Simulation summary

TiBe₂La₂O₇ (P-42₁m, #113), compare: mixture by LDA against the same mixture → LDA energy relative to the mixture of competing phases 37 meV atom⁻¹
AuCs₂As (Fm-3m, #225) by GGA-PBE → volumetric mass density 5.22 g/cm3, energy relative to the most stable decomposition products 534 meV atom⁻¹, cohesion energy 1.82 eV atom⁻¹, DOS(E_F) 1.24 per eV per atom
PdRb₂I₅Br (Fmm2, #42) by r2SCAN+rVV10 → volumetric mass density 4.92 g/cm3, energy relative to the most stable decomposition products 21 meV atom⁻¹, cohesion energy 2.56 eV atom⁻¹
HfMgRbF₇ (Cmcm, #63) by DD-r2SCANH with spin-orbit coupling → E_g^dir − E_g (DD-r2SCANH) 0.05 eV